DFT results

Calculations on PbSiAs2 (R3m, #160) (P = 1.5 GPa) with PBE0 (remark: doubtful: the step to a band edge, which was taken from another method's bands, may not hold here) yield a calculated band gap of 0.58 eV.
With DFT-PBE, we obtain for BaSrTi2O6 (Amm2) a volume of 12.8 Å³ per atom.